DFT results

According to scalar-relativistic r²SCAN, an isolated pair of neutral Ar and Ta atoms (lowest electronic state found, classical scattering by the repulsive part of the potential, Ta striking Ar at rest, by laboratory energy) (remark: not checked against measurements) has a nuclear stopping cross section (at 553 eV) of 705 eV Å², a nuclear stopping cross section (at 1659 eV) of 1280 eV Å², a nuclear stopping cross section (at 5530 eV) of 2280 eV Å² and a nuclear stopping cross section (at 16589 eV) of 3530 eV Å².
According to scalar-relativistic r²SCAN, an isolated Si⁰–Ba⁰ atom pair (barium projectile, silicon target at rest, energies in the laboratory system, classical scattering by the repulsive branch of the lowest state identified) (remark: not checked against measurements) has a nuclear stopping cross section (at 589 eV) of 773 eV Å², a nuclear stopping cross section (at 1767 eV) of 1320 eV Å², a nuclear stopping cross section (at 5890 eV) of 2140 eV Å² and a nuclear stopping cross section (at 17669 eV) of 3030 eV Å².
According to scalar-relativistic r²SCAN, an isolated Ni⁰–Ga⁰ atom pair (nickel projectile, gallium target at rest, energies in the laboratory system, classical scattering by the repulsive branch of the lowest state identified) (remark: not checked against measurements) has a nuclear stopping cross section (at 184 eV) of 322 eV Å², a nuclear stopping cross section (at 553 eV) of 611 eV Å², a nuclear stopping cross section (at 1842 eV) of 1080 eV Å² and a nuclear stopping cross section (at 5525 eV) of 1650 eV Å².
According to scalar-relativistic r²SCAN, an isolated pair of neutral S and Br atoms (lowest electronic state found, classical scattering by the repulsive part of the potential, Br striking S at rest, by laboratory energy) (remark: not checked against measurements) has a nuclear stopping cross section (at 349 eV) of 544 eV Å², a nuclear stopping cross section (at 1048 eV) of 951 eV Å², a nuclear stopping cross section (at 3492 eV) of 1540 eV Å² and a nuclear stopping cross section (at 10477 eV) of 2190 eV Å².